* interface-adjacent As vacancy in the Al2O3/In0.5Ga0.5As(001) heterostructure with a cation-terminated In0.5Ga0.5As surface, in In0.5Ga0.5As, 4.8 Å from Al2O3/In0.5Ga0.5As interface 2, lower cation-terminated In0.5Ga0.5As(001) face, site coordinated by 2 Ga and 2 In: HSE06 (remark: one site in one model; a metastable level; this method missed its lab check) vertical level above valence band of In0.5Ga0.5As (charge +3 to +2) 0.63 eV, relaxation energy after the vertical transition (charge +3 to +2) 0.48 eV, vertical level above valence band of In0.5Ga0.5As (charge +2 to +3) -0.47 eV, relaxation energy after the vertical transition (charge +2 to +3) 0.63 eV, mass-weighted displacement ΔQ between the charge states (+3/+2) 8.9 amu^½ Å